compound	case	theory	remark	¹¹⁵In C_Q [MHz]
low-density amorphous InGaZnO$_4$ (4.75 g/cm³)	In atom (bonded to 5 O and 1 H; to 5 O without the defect; 2.04 Å from the defect) at an O vacancy holding one H (charge +1; as H on metal; the missing O was bonded to 2 In, 1 Ga and 1 Zn; nearest metals Ga at 2.0 Å, In at 2.0 Å, In at 2.5 Å, Zn at 2.8 Å and Zn at 3.5 Å)	LAK on r2SCAN geometries	such values missed their lab check, which had only other elements; a learned potential made the glass	327